Simulation summary

## WC [No. 187], cleavage on the (11-20) plane, WC-type, cleaved between atomic planes spaced 1.46 Å apart, both surfaces W/C-terminated
r2SCAN meta-GGA results
number of broken bonds per unit area: 28.0 per nm²
longitudinal elastic constant normal to the plane: 737 GPa